Computed values

r2SCAN gives an In atom (bonded to 4 O and 1 H; to 5 O without the defect; 1.87 Å from the defect) at an O vacancy holding two H (charge +2; as one H on metal and a hydroxyl; the missing O was bonded to 2 In and 2 Zn; nearest metals Zn at 2.0 Å, In at 2.1 Å, In at 2.6 Å, Zn at 3.0 Å and Zn at 3.0 Å) in indium zinc oxide (amorphous, 1 In per 2 Zn) (remark: not checked against measurements; a learned potential made the glass; without the cell's charged background, about 0.2 eV higher per unit of positive charge; with the core hole its sign may differ) an initial-state In 1s binding-energy shift (relative to its element's mean in the defect-free film) of 0.90 eV and an initial-state In 1s binding-energy shift (relative to the same atom without the defect) of 0.66 eV. transition-state theory on HSE06-D3(BJ)//r²SCAN+rVV10 predicts that (diethylamino)trimethylsilane adsorbed on a-HfO2 (6.7 OH/nm²) (at a gas pressure of 10 Pa, in a 1.19 nm² simulation cell) (remark: not checked against measurements; one patch of a glass that a learned potential made) has a log10 of the equilibrium fractional coverage by the intact molecule, ignoring reactions (250 °C) of -4.0.